First-principles data

Zn_Hf near the a-HfO2/a-InGa3Zn2O8 interface, site in the amorphous HfO2 film, 2.5 Å off interface 2, CN = 6 (O) by HISS (remark: one site in one model; a metastable level in HSE06; includes a wider rearrangement of the stack; involves a charge at which the stack's own anions bond to each other; not converged with the cell's size; the same calculation in HSE06 missed its lab check) => transition level above valence band of amorphous InGa3Zn2O8 (+1/0) 1.32 eV, transition level above valence band of amorphous InGa3Zn2O8 (0/-1) 2.85 eV
N_O near the a-Al2O3/a-InGa3Zn2O8 interface, interface 1, depth 6.3 Å into a-InGa3Zn2O8, CN(Ga) = 1, CN(In) = 2, CN(Zn) = 1 by TASK (remark: one site in one model; a metastable level in HSE06; the same calculation in HSE06 missed its lab check) => transition level above valence band of amorphous InGa3Zn2O8 (0/-1) 1.31 eV